Calculated properties

crystal; space group; functional; electric field gradient V_zz at Ba [×10²¹ V/m²]; Ba-site field-gradient asymmetry parameter; Ba quadrupolar coupling constant C_Q (absolute value) [MHz]; highest ν_NQR(Ba) [MHz]; electric field gradient V_zz at In [×10²¹ V/m²]; In-site field-gradient asymmetry parameter
In2BaF8; C2/m; r2SCAN; 3.09; 0.20; 17.6; 8.87; 2.63; 0.27